Q: What does r2SCAN+rVV10 give for the etch step SOCl2(g) → Cl (on 1 Al) + SOCl (on 1 Al and 1 N), with the surface's Al-N formed, and Al-N parted (SOCl2 breaking its S-Cl bond) on clean (10$\bar{1}$0) facet of AlN (0.93 nm² supercell) (remark: a lower product lies off this path; crowded by its periodic images; charges from the smooth valence density)?
A: The Σq_Bader (gas-derived atoms, products adsorbed) is -0.61 e.

Task: estimate the r2SCAN+rVV10 result for the etch step (*N)2Si(OH)2 + H2O(g) → (*N)Si(OH)3 + *NH (H2O breaking the Si-N back bond; once the site has reacted with 1 H2O; the site also has a dative bond to *NH2) on β-Si$_3$N$_4$(0001) with OH and NH coverages of 6.0 and 6.0 nm⁻² (1.50 nm² supercell) (remark: includes the relief of any strain from the step before; other bonds change too; the surface is metastable, as it has a lower form; charges from the smooth valence density).
Answer: Σq_Bader (gas-derived atoms, products adsorbed) -0.35 e

Q: What does r2SCAN+rVV10 give for the reaction BCl3 → BCl2* + Cl* (dissociative adsorption) on bare wurtzite ZnO(10-10) (1.34 nm² cell) (remark: charges from the smooth valence density)?
A: The net Bader charge on the gas-derived atoms at the transition state is 0.15 e and the q$_{Bader}$ of the atoms that came from the gas, with the products adsorbed is 0.21 e.